Simulation summary

crystal & system & method & remark & result \\
\hline
CO adlayer on the Rh(111) surface & 1.01 nm² cell & optB88-vdW//rev-vdW-DF2 & - & average E_ads at 1.0 adsorbates/nm², negative for exothermic adsorption -2.00 eV; average E_ads at 4.0 adsorbates/nm², negative for exothermic adsorption -1.97 eV; average E_ads at 6.0 adsorbates/nm², negative for exothermic adsorption -1.95 eV; average E_ads at 7.9 adsorbates/nm², negative for exothermic adsorption -1.93 eV; average E_ads at 9.9 adsorbates/nm², negative for exothermic adsorption -1.86 eV; average E_ads at 11.9 adsorbates/nm², negative for exothermic adsorption -1.81 eV \\
adlayer of dmbd on Ru(10-15) & 1.35 nm² cell, dmbd: 2,3-dimethylbutadiene & optB88-vdW//rev-vdW-DF2 & not checked against measurements; a forced packing, past saturation & average E_ads at 3.7 adsorbates/nm², negative for exothermic adsorption -1.35 eV \\